DFT results

| crystal | space group | system | method | remark | result |
|---|---|---|---|---|---|
| trigonal Ag2Al3 | P-3m1 | - | HSE06 | - | electronic density of states near the Fermi level (within about 0.2 eV) 0.266 states/eV per atom |
| Ni3P2 | P-4m2 | - | HSEsol+SOC | - | electronic density of states near the Fermi level (within about 0.2 eV) 0.431 states/eV per atom |
| rhombohedral Ru3PtAl4 | R-3m | - | BLYP | - | electronic density of states near the Fermi level (within about 0.2 eV) 0.324 states/eV per atom |
| tetragonal TaTcIrIn | P42/mmc | - | LDA (VWN) | - | electronic density of states near the Fermi level (within about 0.2 eV) 0.166 states/eV per atom |
| trigonal Nb2TiGeC4 | P3m1 | - | r²SCAN | - | electronic density of states near the Fermi level (within about 0.2 eV) 0.430 states/eV per atom; G_VRH 60.75 GPa; VRH-averaged elastic modulus E 164.2 GPa; elastic stiffness constant C11 283.1 GPa; elastic stiffness constant C12 127.2 GPa; elastic stiffness constant C13 157.8 GPa |
| tetragonal Fe2Rh5Pt | I4/mmm | - | MS-PBEl | - | electronic density of states near the Fermi level (within about 0.2 eV) 0.714 states/eV per atom; spin polarization around the Fermi energy 12.11 %; largest atomic spin magnetic moment 3.245 Bohr magnetons |
| BaCu3O4 | Cmmm | - | PBEsol | - | electronic density of states near the Fermi level (within about 0.2 eV) 0.357 states/eV per atom; spin polarization around the Fermi energy 0.51 %; largest atomic spin magnetic moment 0.116 Bohr magnetons |
| cubic MgIrNiIn | F-43m | - | LDA | - | electronic density of states near the Fermi level (within about 0.2 eV) 0.459 states/eV per atom; mean magnitude of the group velocity on the Fermi surface 5.259 10⁵ m/s |
| Nb7Ti | I4/mmm | - | r²SCAN | - | electronic density of states near the Fermi level (within about 0.2 eV) 1.562 states/eV per atom; G_VRH 21.32 GPa; VRH-averaged elastic modulus E 61.32 GPa; elastic stiffness constant C11 199.0 GPa; elastic stiffness constant C12 166.6 GPa; elastic stiffness constant C13 131.4 GPa |
| orthorhombic RhNiAgRu3 | Amm2 | - | vdW-DF | - | electronic density of states near the Fermi level (within about 0.2 eV) 1.588 states/eV per atom |
| orthorhombic Ti2CrPt | Ama2 | - | PBEsol | not the ground state | electronic density of states near the Fermi level (within about 0.2 eV) 0.966 states/eV per atom; spin polarization around the Fermi energy 20.43 %; largest atomic spin magnetic moment 1.061 Bohr magnetons |
| Ti3Cu7 | C2/m | on the lattice of Ti3Al7 | r²SCAN | - | electronic density of states near the Fermi level (within about 0.2 eV) 0.798 states/eV per atom; spin polarization around the Fermi energy 21.57 %; largest atomic spin magnetic moment 0.795 Bohr magnetons |